crystal & symmetry & case & functional & calculated band gap [eV] \\
\hline
gallium orthoniobate & No. 14 & cell parameters taken from AlNbO4 & PBEsol & 1.9 \\
CaMgS2 & P4/mmm & - & revTPSS & 2.4 \\